crystal, system, method, remark, harmonic vibrational wavenumber ν̃ [cm-1]
α-cristobalite SiO₂(101) with a single-silanol density of 4.9 nm⁻², "band of the O-H stretch of hydrogen-bonded OH bonded to Mo (one mode per cell) at the reacting site after the step O-MoOCl3* + H2O → O-MoOCl2(OH)* + HCl (earlier: MoOCl4 binds at O-H and loses Cl as HCl), 1.6 nm² cell", rev-vdW-DF2, such values missed their lab check in r2SCAN+rVV10; the product may have lower forms, 3002